Simulation summary

r2SCAN on r2SCAN+rVV10 geometries gives a surface Ti atom (bonded to 5 N, and to N of the adsorbate; 0.2 Å above the adsorbate-free surface's top heavy atom) beside the adsorbed product of the step SiH2(NHtBu)2 → SiH2(NHtBu)* + NHtBu* on pristine TiN(100) (coverage 0.86 per nm²) (remark: the program warned about the relaxation's electronic state; the product may have lower forms) a Bader atomic charge q(Ti) in the electronic ground state of 1.97 e and a Bader charge on Ti in the core-hole state, including the charge of the hole of 1.59 e.
r2SCAN on r2SCAN+rVV10 geometries predicts that a surface Ti atom (bonded to 6 O; 1.5 Å below the adsorbate-free surface's top heavy atom) beside intact adsorbed HfI4 on hydroxylated anatase TiO2 (001) facet with 4.7 singly coordinated OH groups per nm² (coverage 0.78 per nm²) (remark: the real surface's full reconstruction is left out; less sure, as electrons probably drifted into a level that the hole pulls down) has a Bader charge on Ti in the core-hole state, including the charge of the hole of 2.08 e.